First-principles data

| formula | system | functional | remark | net per-cycle Mo growth at 100 °C [atoms/nm²] |
|---|---|---|---|---|
| thermal ALD of Mo on Mo(110) from MoCp(CO)2(NO), then N2H4 | doses: 10 Pa for 2 s then 100 Pa for 10 s, with 5 s purges | a mean-field microkinetic model on rev-vdW-DF2 (worse than guessing on published processes) | this model missed its lab check; the model has no sink for the precursor's carbon, so any that stays limits growth; saturation is unsure, as dense layers rebuild the surface; no growth of Mo, with solid C favoured; that may be false, as this functional puts deposition too far uphill; not yet steady | 0.00 |